Ca10InLi (P-1)
functional: r²SCAN+SOC
remark: doubtful
DOS near EF (about ±0.4 eV): 1.004 states/eV per atom

MoAl5 (P6322), W substituting for Al (site 3 of 3), 1 in 30
functional: r²SCAN
DOS near EF (about ±0.4 eV): 0.280 states/eV per atom

Au3PtSc4 (Pmmm), V_Sc (q = 0) defect (next to 8 Au), 32-atom cell
functional: r²SCAN+rVV10
DOS near EF (about ±0.4 eV): 0.626 states/eV per atom

Al7GeTi4 (P-1), close pair
functional: GGA-PBEsol
DOS near EF (about ±0.4 eV): 0.514 states/eV per atom
pair interaction energy E_int (negative values indicate attraction): 0.202 eV

Al4CuNi3 (Pmmm), Ge_Al defect (next to 8 Ni), 1 in 16
functional: r²SCAN
DOS near EF (about ±0.4 eV): 0.320 states/eV per atom

Ga2Al2N3P (R3m), neutral P-on-Ga antisite (next to 1 N), 32-atom cell
functional: HSE
DOS near EF (about ±0.4 eV): 0.009 states/eV per atom

B4Ir3Pu2Rh3 (P6/mmm)
functional: v2-sregTM
DOS near EF (about ±0.4 eV): 0.757 states/eV per atom
spin polarisation in the vicinity of the Fermi level: 66.21 %
highest spin moment of any atom: 5.246 μB

InMnS3Ti (Cmcm), Mn_Ti (q = 0) defect, 36-atom cell
functional: r²SCAN
remark: not the ground state; doubtful
DOS near EF (about ±0.4 eV): 0.325 states/eV per atom
spin polarisation in the vicinity of the Fermi level: -44.47 %
total magnetization of the cell: 29.77 μB
highest spin moment of any atom: 4.423 μB

HfMo3Se2Te6 (P3m1), Cl substituting for Te (site 5 of 6), 1 in 24
functional: rVV10
DOS near EF (about ±0.4 eV): 0.416 states/eV per atom

C3Ga2Hf5 (C2/m), B_C defect (site 2 of 2), 1 in 9
functional: r²SCAN
DOS near EF (about ±0.4 eV): 0.262 states/eV per atom

Hf3Co3Ga (Cmcm), Sn substituting for Ga, 1 in 6
functional: HISS
DOS near EF (about ±0.4 eV): 0.465 states/eV per atom

ZrTi3Te12 (Cm)
functional: r²SCAN
DOS near EF (about ±0.4 eV): 0.316 states/eV per atom

S4Te2Zr3 (P3m1), V_Zr (q = 0) defect (site 3 of 3), 36-atom cell
functional: r²SCAN+D3(BJ)
remark: doubtful: the cell, or its vacuum, may be too small for this result
DOS near EF (about ±0.4 eV): 0.225 states/eV per atom

In2IrZn (P63/mmc), Ir_In (q = 0) defect, 32-atom cell
functional: r²SCAN
DOS near EF (about ±0.4 eV): 0.318 states/eV per atom

SiTi3 (Cmcm), Ge_Si defect, 1 in 8
functional: GGA-PBEsol
DOS near EF (about ±0.4 eV): 1.069 states/eV per atom

NbIr3 (Pm-3m), Sb substituting for Ir, 1 in 24
functional: GGA-PBEsol
DOS near EF (about ±0.4 eV): 0.414 states/eV per atom

AsLaORh (P4/nmm)
functional: HSE
DOS near EF (about ±0.4 eV): 0.380 states/eV per atom

BaPt4Ge12 (Im-3), Al substituting for Pt, 1 in 8
functional: HSE12
DOS near EF (about ±0.4 eV): 0.373 states/eV per atom

Mo4MnB2Si (Fmmm), Fe substituting for Mo, 1 in 16
functional: GGA-PBEsol
remark: not the ground state
DOS near EF (about ±0.4 eV): 0.660 states/eV per atom
spin polarisation in the vicinity of the Fermi level: 9.87 %
total magnetization of the cell: 9.593 μB
highest spin moment of any atom: 1.831 μB

NTi, Pd_Ti defect, 6.25% Pd
functional: HSE
DOS near EF (about ±0.4 eV): 0.350 states/eV per atom

Al5Mo2Ni (P4/mmm), Mn_Mo defect (next to 12 Al), 1 in 8
functional: r²SCAN
remark: doubtful: the cells may be in different spin or electronic states, so their differences needn't come from the stated change
DOS near EF (about ±0.4 eV): 0.553 states/eV per atom
total magnetization of the cell: 4.673 μB

Ca2Rh3RuSi4 (P-4m2), Au_Rh defect (site 2 of 3), 1 in 12
functional: r²SCAN
DOS near EF (about ±0.4 eV): 0.380 states/eV per atom

Ca2CuIrN (P4/mmm), V_Ir (q = 0) defect, 30-atom cell
functional: r²SCAN+SOC
DOS near EF (about ±0.4 eV): 0.363 states/eV per atom

Cs2Cd2AsBi (P4mm)
functional: vdW-DF-C09
DOS near EF (about ±0.4 eV): 0.110 states/eV per atom